Calculations on Al2 Zn1 Zr1 (I4/mmm, tetragonal) with r²SCAN yield a density ρ of 5.10 g/cm^3, a formation energy with respect to competing phases of 96 meV/atom, an E_coh of 4.01 eV/atom and a density of states at the Fermi level of 0.32 per eV per atom.
Calculations on ordered In0.5Ga0.5I (Amm2, orthorhombic) with r²SCAN+rVV10 yield a magnetic moment per atom of 0.00 μ_B/atom.
Calculations on C-type Y2O3 with r²SCAN yield a density ρ of 5.02 g/cm^3, a formation energy with respect to competing phases of -552 meV/atom and an E_coh of 7.22 eV/atom. Measurements on it find a density of 5050 kg/m³ (298 K, theoretical or single-crystal density) and a cohesive energy of 7.27 eV per atom (cubic, atomization enthalpy at 298 K, thermochemical cycle).
Calculations on As2 Na6 S7 (R3, rhombohedral) with r²SCAN yield an electronic dielectric constant of 4.06, a lowest optical phonon frequency ω_opt(Γ) of 63 cm-1, a top of the phonon spectrum at Γ with the LO–TO correction applied of 442 cm-1 and a mean infrared-active phonon frequency of 99 cm-1.